Calculated properties

Crystal & Space group & System & Functional & Remark & Result \\
\hline
SiO2(101) in the α-cristobalite phase functionalized with Si-H groups at 4.9 nm⁻² & - & MoOCl4 adsorbed, slab cell with a surface area of 1.63 nm² & rev-vdW-DF2//r²SCAN+rVV10 & not checked against measurements & ΔE_ads for the molecularly adsorbed state (negative = stable) -0.43 eV \\
alpha-quartz germanium dioxide & P3_121 & arsenic substitutional on oxygen & G0W0 from r²SCAN + r²SCAN relaxation energies & an unsure finite-size correction; the host's gap may be too narrow; not converged with the cell's size; not checked against measurements & (+1/+3) charge transition level above the VBM 2.79 eV \\